First-principles data

| Compound | Case | Functional | Remark | ICOHP_avg,before of retained Ru–Al back bonds for surface Ru that ends up bonded to 1 added Br [eV] | Mean ICOHP of the intact Ru–Al back bonds after modification, for surface Ru bonded to 1 added Br [eV] |
|---|---|---|---|---|---|
| initially bare RuAl(110), after adsorbing 4.0 Br per nm² | 1.00 nm² cell | r²SCAN+rVV10 | from a provisional projection; r2SCAN+rVV10's magnetism here may be an artefact | -1.94 | -1.84 |